{"formula": "NbVW2Ge4Si4", "sg": "Pmmm", "case": "shear strain of +6.75% between the [010] and [100] directions", "xc": "DFT-PBEsol", "density of states within about 0.4 eV of the Fermi level [states/eV per atom]": 0.302}
{"formula": "HfNbCo2Si2", "sg": "Pmc2_1", "xc": "SevenNet-0 (machine-learned potential)", "shear modulus (Hill average) [GPa]": 55.07, "Young's modulus (Hill average) [GPa]": 151.5}